Calculated properties

| formula | space group | case | theory | remark | result |
|---|---|---|---|---|---|
| BaNiO2 | No. 63 | iridium-on-nickel substitution, 12.5% Ir | r2SCAN | - | unit-cell parameter a 5.712 Å; unit-cell parameter b 9.275 Å; cell length c 4.795 Å; doped-site bond distance d_avg, averaged over the 4 nearest neighbours 2.048 Å; per-atom volume change ΔV/V0 1.237 % |
| In2PSb | No. 122 | (110)-oriented surface, 8.8 Å film | r2SCAN+D3(BJ) | - | E_vac − E_CBM 3.77 eV |
| InMgNi2 | No. 194 | (10-10)-oriented surface, 7.4 Å film | LDA | - | workfunction 4.41 eV |
| CuLaMg | No. 189 | (10-10)-oriented surface, 6.6 Å film | LDA | doubtful: it includes the strain energy of another functional's geometry | surface formation energy 1.13 J/m2 |
| BPPt6Sr2 | No. 166 | - | r2SCAN | - | unit-cell parameter a 5.937 Å; cell length c 17.60 Å |
| BrCuH6N2 | No. 15 | germanium-on-nitrogen substitution, 1 in 12 | rVV10 | - | doped-site bond distance d_avg, averaged over the 3 nearest neighbours 1.556 Å; per-atom volume change ΔV/V0 2.665 % |
| AuGaZr | No. 62 | lead-on-gallium substitution, 1 in 8 | HSE06 | - | theoretical gap between the highest occupied and lowest unoccupied levels 0.000 eV |
| Ti4O5 | I4/m | - | PBEsol | - | mean atomic volume 9.8 Å³/atom |
| MgScPt | Pnma | (001) surface, 4.1 Å film | PBEsol | doubtful | density of electronic states g(E) within roughly 0.2 eV on either side of the Fermi level 0.551 states/eV per atom |
| BiPd9Sn2 | No. 123 | - | PBEsol+DMFT | - | maximum long-time d-shell magnetic moment in the paramagnetic phase 0.018 Bohr magnetons; largest instantaneous d-shell moment m_inst 0.673 Bohr magnetons |
| Co3Fe6Ni3Pt2 | No. 38 | - | EV93 | - | density of electronic states g(E) within roughly 0.4 eV on either side of the Fermi level 0.906 states/eV per atom; spin polarisation of the electronic states near the Fermi level -65.95 %; maximum site-projected spin moment 2.822 Bohr magnetons |
| AsHfOs | No. 189 | (10-10)-oriented surface, 5.6 Å film | PBEsol | - | surface formation energy 2.23 J/m2 |
| Al8Hf3Nb | No. 160 | neutral hafnium vacancy (next to 12 Al and 4 Hf), 48-atom cell, from the pure elements | SG4 | doubtful: it includes the strain energy of another functional's geometry | defect formation energy 3.18 eV |
| C7Mo2NbTa4 | No. 8 | - | rev-vdW-DF2 | - | density of electronic states g(E) within roughly 0.4 eV on either side of the Fermi level 0.402 states/eV per atom |
| calcium sulphate (CaSO4) | No. 88 | strontium-on-calcium substitution, 1 in 8 | B3LYP | - | theoretical max. energy gap near EF 8.494 eV; theoretical gap between the highest occupied and lowest unoccupied levels 8.494 eV |
| Ti2Ag5 | I4/mmm | (110) surface, 8.2 Å film | r2SCAN+rVV10 | - | workfunction 4.11 eV |
| As4Ga4InP | No. 160 | (11-20)-oriented surface, 6.0 Å film | PBEsol | - | E_vac − E_CBM 4.83 eV |
| IrPTi | No. 62 | neutral oxygen in an interstitial position, 24-atom cell, from the pure elements | HSE06 | doubtful: it includes the strain energy of another functional's geometry | defect formation energy -0.42 eV |
| Zr3S | I-4 | (110) surface, 15.2 Å film | LDA | - | density of electronic states g(E) within roughly 0.2 eV on either side of the Fermi level 0.934 states/eV per atom |
| MnTe2 | P-3m1 | sheet, 1 layer | HSEsol | - | maximum site-projected spin moment 3.947 Bohr magnetons |
| CdZn4O5 | I-4 | (100) surface, 11.0 Å film | HSE03 | - | valence band maximum below the vacuum level 6.63 eV |
| CoPt3Se8 | R-3m | - | rVV10 | - | formation enthalpy -0.29 eV/atom |
| Ca2InLaS2Se2 | No. 10 | - | r2SCAN0 | - | theoretical band gap 1.15 eV |
| Mo3S6Se2V | No. 6 | neutral selenium-on-sulfur antisite defect (site 2 of 6), 24-atom cell | LDA | - | density of electronic states g(E) within roughly 0.4 eV on either side of the Fermi level 0.332 states/eV per atom |